Calculated properties

optB88-vdW//rev-vdW-DF2 predicts that the reaction of surface-bound MoNI3 with one hydrogen adatom that leaves MoNI2 and HI adsorbed on the Mo/N-terminated (001) face of beta-phase Mo2N (remark: the same calculation in rev-vdW-DF2 missed its lab check; the program warned about an electronic state; the barrier may be far too high, as the path may not begin at the reactant's lowest pose; the path's real top is probably higher; probably too high; only an estimate, as no saddle converged) has an activation barrier with respect to the separately adsorbed reactants of 2.26 eV. LDA on r2SCAN+rVV10 geometries gives a suspended 8-cation-layer-thick membrane cut parallel to the (100) plane of polar orthorhombic HfO2 (Pmn2_1) (indexed on a 3.4 × 5.1 × 3.8 Å cell, with 2 H2O taken up on each face per 39 Å² cell) (remark: not checked against measurements; sensitive to the arrangement of H) a size of the vacuum-level shift from one face to the other of 0.01 eV. r2SCAN+rVV10 predicts that the removal of one surface atom as Pd(g) on Cl-covered Pd(100) at a coverage of 13.2 Cl atoms/nm², starting from the clean surface (1.21 nm² cell) (remark: not checked against measurements; a rebuilt layer, which a real surface needn't reach; an upper bound; its electronic state is in doubt; r2SCAN+rVV10's magnetism here may be an artefact) has a lowest-energy removal cost among the sites examined, any ligands taken off the surface of 4.50 eV. DFT (r2SCAN) predicts that tetragonal (P42/nmc) Hf0.5Zr0.5O2 with Pr on 12.5% of the cation sites and compensating vacancies on 3.12% of the O sites (stress-free, one quasi-random Hf14Zr14Pr4O62 cell) (remark: not checked against measurements; the tetragonal cell is distorted, and is tetragonal only on average; the atoms moved further after the cell was relaxed, which leaves some stress) has a direction-averaged optical permittivity of 4.82. HSE06 ΔSCF on r2SCAN geometries predicts that a Zn atom (neighbours O at 1.94, 2.01 and 2.03 Å; H at 1.55 Å; nearest metal In at 2.91 Å; 1.55 Å from the defect) at interstitial H (charge -1; as H on metal; nearest metals Zn at 1.5 Å, Zn at 1.8 Å, Zn at 1.9 Å, Zn at 2.9 Å and Zn at 3.4 Å) in non-crystalline In–Ga–Zn oxide with [In]:[Ga]:[Zn] = 2:1:3 (remark: not checked against measurements; a learned potential made the glass; usually not the lowest form at this charge; includes a lasting rearrangement of the glass; without the cell's charged background, about 0.2 eV higher per unit of positive charge) has a XPS chemical shift ΔEb of the Zn 2p level relative to its mean in the defect-free film of 0.00 eV. r2SCAN+rVV10 on rev-vdW-DF2 geometries gives an ordered monolayer of the thiol C6H6S (R-SH → RS* + ½ H2, R = phenyl) on bare ZrN(100) (4.77 molecules per nm², 2 per cell) (remark: not checked against measurements) a grafting energy per molecule from the vapour onto the ungrafted surface (favourable when negative) of -2.25 eV and a substrate workfunction (WF) before SAM deposition of 2.31 eV. HSE06 ΔSCF on r2SCAN geometries predicts that P_N–Li_i in wurtzite GaN in P6_3mc (charge +1, atom: Ga with 3 N at 1.88 to 1.99 Å, 1 P at 2.22 Å and 1 Li at 2.34 Å, 2.2 Å from the defect) (remark: such values missed their lab check, which had only other elements) has a change in gallium 2p binding energy from its perfect-crystal value of 0.52 eV. HSE06 on r2SCAN geometries predicts that an In atom (neighbours O at 2.10, 2.11, 2.21, 2.25 and 2.35 Å; nearest metal Zn at 3.09 Å; 2.03 Å from the defect) at an O vacancy with one H 3.6 Å away (charge 0; as H on metal; the missing O was bonded to 3 In; the metals nearest to the vacant site are In at 2.0 Å, In at 2.0 Å, In at 2.7 Å, In at 3.4 Å and In at 3.5 Å) in amorphous ternary oxide containing indium and zinc in a mole ratio of 2 to 1 (remark: not checked against measurements; a learned potential made the glass; it may ionize in a larger cell; this method's Ga and In couplings were 30 to 70% too small in two measured radicals; the isotropic part lacks core polarization; this form is never the stable one in HSE06) has a ¹¹⁵In hyperfine tensor average (Axx + Ayy + Azz)/3 of 750 MHz, a smallest-magnitude principal value of the ¹¹⁵In hyperfine tensor of 719 MHz, a principal value of A(¹¹⁵In) with the second-largest magnitude of 722 MHz and a largest-magnitude principal value of the ¹¹⁵In hyperfine tensor of 809 MHz. DFT (r2SCAN) predicts that an O atom (bonded to 1 In and 4 Zn; 3.00 Å from the defect) at interstitial H (charge -1; as H on metal; nearest metals Zn at 1.9 Å, In at 1.9 Å, Zn at 1.9 Å, Zn at 3.2 Å and Zn at 3.2 Å) in amorphous ternary oxide containing indium and zinc in a mole ratio of 1 to 2 (remark: not checked against measurements; a learned potential made the glass; usually not the lowest form at this charge; includes a lasting rearrangement of the glass; without the cell's charged background, about 0.2 eV higher per unit of positive charge; with the core hole its sign may differ) has an initial-state contribution to the O 1s binding energy shift from the average over O atoms in the defect-free film of -0.02 eV and an initial-state chemical shift of the O 1s XPS binding energy from the same atom's defect-free value of -0.13 eV. DD-PBE0 on HSE06 geometries predicts that Al_Zr–C_O in monoclinic ZrO2 (charge +2, spin 1/2, on the O site with 3 Zr at a mean 2.09 Å, about C1 symmetry, nucleus: Zr with 6 O at 2.02 to 2.29 Å and 1 C at 2.63 Å, 2.63 Å from the atom with the most spin) (remark: the isotropic part is numerically unsure by about 3 MHz; the isotropic part lacks core polarization) has a ⁹¹Zr isotropic hyperfine coupling constant of 9.65 MHz. hybrid DFT (HSE06) gives gallium-doped wurtzite ZnO (12.5% of the cation sites) with 6.25% compensating cation vacancies (stress-free, one quasi-random Zn39Ga6O48 cell) (remark: not checked against measurements) an electromechanical coupling coefficient k_t² of 8.3 %. PBEsol on r2SCAN geometries predicts that a W_V center in V2AlC in P6_3/mmc (remark: not checked against measurements) has a defect formation energy of dissolved W, chemical potentials fixed by bulk W and bulk V of 0.79 eV. r2SCAN on HSE06 geometries gives F on O's site next to a vacancy of Ga in beta-Ga2O3 in C2/m (charge 0, spin 1, on the Ga site with 4 O at a mean 1.84 Å and the O site with 3 Ga at a mean 1.91 Å, about C1 symmetry, nucleus: F with 2 Ga at 1.95 to 1.97 Å, part of the defect, 7.39 Å from the atom with the most spin) (remark: in a test radical the isotropic part was over 25% off the all-electron value) an a_iso(¹⁹F) of -0.04 MHz and a ¹⁹F dipolar hyperfine coupling T (A∥ = A_iso + 2T) of 1.26 MHz. RPBE on rescaled r2SCAN geometries predicts that a freestanding [111]-oriented nanowire, 0.94 nm in diameter, of OsSi in Pm-3m (28 atoms per repeat, as Os14Si14) (remark: not checked against measurements) has a per-atom excess energy E_exc vs. bulk (0 K) of 0.687 eV per atom and an excess energy normalized by the nominal surface area at 0 K of 2.00 J/m2. DFT (r2SCAN) gives an In atom (with a share of the trapped electrons; neighbours O at 2.16, 2.25, 2.28 and 2.31 Å; nearest metal Zn at 3.08 Å; 3.91 Å from the defect) at interstitial H (charge -1; as a hydroxyl; nearest metals In at 2.6 Å, In at 2.7 Å, Ga at 2.7 Å, In at 2.8 Å and In at 3.0 Å) in non-crystalline In–Ga–Zn oxide with [In]:[Ga]:[Zn] = 2:1:2 (remark: a learned potential made the glass; it may ionize in a larger cell; metals trap two of the electrons, and in HSE06 such forms are almost never as stable as charge +1; includes a lasting rearrangement of the glass) an excess s-electron population in the atomic sphere over that of the same atom in the absence of the defect of 0.22. r2SCAN on HSE06 geometries gives N on O's site next to Y on Zr's site in ZrSiO4 in I41/amd (charge 0, spin 1, about Cs symmetry, nucleus: O with 1 Si at 1.58 Å, 1 Zr at 2.16 Å and 1 Y at 2.38 Å, 2.61 Å from the atom with the most spin) an eQV_zz/h at the ¹⁷O nucleus of -2.76 MHz and a Voronoi atomic spin population ρ of 0.051 electrons. PBE0-D3(BJ)//ωB97X-D3(BJ) predicts that the gas-phase dissociative electron attachment e⁻ + CoCp(PMe3) → CoCp⁻ + PMe3 (remark: not checked against measurements; a structure keeps a stray imaginary mode) has a 0 K thermochemical threshold energy of 1.22 eV. hybrid DFT (HSE06) predicts that Ag_Zn–Ga_Zn in wurtzite ZnO (charge +1, spin 1/2, about C1 symmetry, nucleus: O with 3 Zn at 1.97 to 1.99 Å and 1 Ag at 2.15 Å, 2.15 Å from the atom with the most spin) has a p-orbital spin population in the atom's PAW sphere of 0.190 electrons. DFT (r2SCAN) predicts that an O atom (bonded to 2 Ga and 1 Zn at 1.88 to 1.99 Å) in amorphous Ga-Zn oxide (Ga:Zn = 2:1) (defect-free, quenched sample 7) (remark: such values missed their lab check; a learned potential made the glass) has a C_Q (e²qQ/h) of ¹⁷O of 2.68 MHz and an electric-field-gradient (EFG) asymmetry η of 0.13. harmonic transition-state theory on optB88-vdW//rev-vdW-DF2 predicts that the Langmuir–Hinshelwood step cyclo[CCCH2CH2CCHCH2CH](a) + O(a) → cyclo[CCCH2CH2CCCH2CH](a) + OH(a) over Ir(100) (remark: the same calculation in rev-vdW-DF2 missed its lab check on barriers) has a base-10 logarithm of the per-site forward rate constant in s⁻¹ at 200 °C and unit coverages of 1.1, a base-10 logarithm of the per-site forward rate constant in s⁻¹ at 300 °C and unit coverages of 3.2, a base-10 logarithm of the per-site forward rate constant in s⁻¹ at 400 °C and unit coverages of 4.8 and a log10 of the reverse rate constant in s⁻¹ at 300 °C, per site at unit coverages of -1.3. r2SCAN on HSE06 geometries gives a Ni_Ti center in rutile TiO2 in P4_2/mnm (charge -2, spin 1, about D2h symmetry, nucleus: O with 2 Ti at 1.87 Å and 1 Ni at 2.04 Å, 2.04 Å from the atom with the most spin, mean of 2 alike) an eQV_zz/h at the ¹⁷O nucleus of -2.04 MHz and a Voronoi atomic spin population ρ of 0.027 electrons. PBEsol at r2SCAN's lattice predicts that Na_Sn–H_i in α-SnO in P4/nmm (charge 0, C1 symmetry) has a H-O bond distance at the defect site of 0.997 Å and an average Na–O bond length over 3 bonds to the defect Na of 2.269 Å. r2SCAN+rVV10 gives one H2 molecule on free-standing graphene with a divacancy rebuilt as three pentagons and three heptagons (remark: r2SCAN+rVV10 missed its lab check on the few such cases measured; one such state, which may not be the lowest) a reaction energy for dissociative chemisorption from the gas phase of -0.31 eV. binary-encounter-Bethe (BEB) theory on G0W0 levels//ωB97X-D3(BJ) predicts that gaseous AsH(OH) (name: hydrido(hydroxo)arsenic) (remark: not checked against measurements) has an electron kinetic energy at the ionisation cross-section peak (E_peak) of 70 eV.